DFT results

ScAl (I-4) (element: Sc, temperature: 1200, vacancies: 2) was studied in PET-OMat, by classical dynamics (remark: an upper limit), where its log10 of the Sc tracer diffusion coefficient (or its upper bound) at 1200 K with 2% Sc vacancies, from MD with a universal interatomic potential equals -8.21 cm²/s.